First-principles data

| compound | space group | case | functional | remark | result |
|---|---|---|---|---|---|
| reduced-density amorphous InGaZnO4 (ρ = 4.75 g cm⁻³) | - | O atom (bonded to 1 Ga and 2 Zn; 3.40 Å from the defect) at an O vacancy holding one H (charge -1; as H on metal; the missing O was bonded to 1 In and 2 Ga; nearest metals Ga at 1.6 Å, Ga at 1.8 Å, In at 2.3 Å, Zn at 3.2 Å and Zn at 3.2 Å) | r2SCAN | such values missed their lab check; a learned potential made the glass; metals trap two of the electrons, and in HSE06 such forms are almost never as stable as charge +1 | ¹⁷O QCC (C_Q) 5.08 MHz; asymmetry η_Q of the quadrupole coupling tensor 0.09 |
| diamond cubic Si | Fd-3m | interstitial Y, charge +2, spin 1/2, about C3v symmetry, nucleus: Si with 4 Si at 2.31 to 2.54 Å and 1 Y at 2.55 Å, 2.55 Å from the atom with the most spin | HSE06 | - | site spin magnetisation (Voronoi-cell integration) 0.029 electrons; site-projected net spin of s character (PAW sphere) 0.011 electrons; p-orbital spin population in the atom's PAW sphere -0.003 electrons; N_d↑ − N_d↓ in the atom's PAW sphere 0.006 electrons |